{"formula": "perovskite KZnF3", "sg": "Pm-3m", "xc": "AFQMC", "energy of cohesion [eV per atom]": 3.804}
{"formula": "Ba3SrH6Br2", "sg": "Cm", "xc": "AFQMC", "energy of cohesion [eV per atom]": 3.141}
{"formula": "AlSiTe", "sg": "C2/m", "xc": "AFQMC", "energy of cohesion [eV per atom]": 3.919}
{"formula": "rhombohedral BaBi₂Te₄", "sg": "R3̄m, #166", "xc": "AFQMC", "energy of cohesion [eV per atom]": 3.076}
{"formula": "zinc-blende beryllium sulfide", "xc": "AFQMC", "energy of cohesion [eV per atom]": 4.574, "experimental value": "cohesive energy = 199.7 kcal/mol"}
{"formula": "orthorhombic Bi₂BrIS₂", "sg": "Pmm2, #25", "xc": "AFQMC", "energy of cohesion [eV per atom]": 2.843}
{"formula": "rhombohedral CsO₂Tl", "sg": "R3̄m, #166", "xc": "AFQMC", "energy of cohesion [eV per atom]": 3.225}
{"formula": "trigonal Mg₂P₂Sr", "sg": "P3̄m1, #164", "xc": "AFQMC", "energy of cohesion [eV per atom]": 3.513}
{"formula": "monoclinic Cs₂H₂SSe", "sg": "Pm, #6", "xc": "AFQMC", "energy of cohesion [eV per atom]": 2.878}
{"formula": "rhombohedral BaBi₂S₄", "sg": "R3̄m, #166", "xc": "AFQMC", "energy of cohesion [eV per atom]": 3.652}
{"formula": "rock-salt calcium oxide", "xc": "AFQMC", "energy of cohesion [eV per atom]": 5.522, "experimental value": "cohesive energy = 257 kcal/mol"}
{"formula": "trigonal indium monotelluride", "sg": "P3̄m1, #164", "xc": "AFQMC", "energy of cohesion [eV per atom]": 2.912}
{"formula": "rhombohedral magnesium nitride chloride", "sg": "R3̄m, #166", "xc": "AFQMC", "energy of cohesion [eV per atom]": 3.755}
{"formula": "orthorhombic barium peroxide", "sg": "Cmcm, #63", "xc": "AFQMC", "energy of cohesion [eV per atom]": 4.472}
{"formula": "KGaPH", "sg": "P3m1", "xc": "AFQMC", "energy of cohesion [eV per atom]": 2.905}
{"formula": "orthorhombic ordered In₀.₂₅Al₀.₇₅P", "sg": "Amm2, #38", "xc": "AFQMC", "energy of cohesion [eV per atom]": 4.074}